Computed values

- Al₂ScSi [I-4m2, #119]: DFT (PBEsol) lowest optical phonon at the zone centre (negative if imaginary) 141.2 cm⁻¹
- Sc2O2ClBr [Pmm2], sheet, 2 layers: rVV10 (remark: doubtful) ionization energy 7.48 eV
- PdZn₅ [Amm2, #38]: rev-vdW-DF2 theoretical band gap 0.00 eV
- Ag₇Cu₃(110) surface [P4mm, #99], 8.0 Å film: hybrid DFT (HSE06) (remark: doubtful) density of states within about 0.2 eV of the Fermi level 0.206 states/eV per atom
- AlPd₂SrZn(100) surface [I-4m2, #119], 4.2 Å film: OFR2 work function 3.40 eV
- Al₄Cu₂Fe(101) surface [I4/mmm, #139], 7.6 Å film: hybrid DFT (HSE06) work function 4.56 eV
- Ge₃MoSiW(010) surface [Cm, #8], 9.8 Å film: DFT (r2SCAN) mean distance to the nearest neighbour 2.595 Å, distance between the film's outermost nuclei 8.392 Å, shortest distance between two atoms 2.488 Å
- NiO₆SrTe(11-20) surface [P312, #149], 7.5 Å film: r2SCAN+rVV10 (remark: doubtful: the cells may be in different spin or electronic states, so their differences needn't come from the stated change) ionization energy 6.31 eV
- InAl5N5P [P3m1]: DFT (r2SCAN) lattice constant a 3.276 Å, lattice constant c 16.31 Å
- Ba₄O₉Ta₂ [P6₃/m, #176], point defect Hf_Ta, 1 in 4: DFT (PBEsol) net spin moment of the cell 1 μB, largest spin moment on one atom 0.143 μB
- In₅RhSc [P4/mmm, #123], point defect Y_Sc, 1 in 4: PET-OMAD-S (machine-learned potential) substitution energy -0.49 eV
- CdCu₂GeSe₄ [Pmn2₁, #31], point defect As_Se (site 3 of 3), 1 in 16: DFT (PBEsol) theoretical gap between filled and empty levels 0.000 eV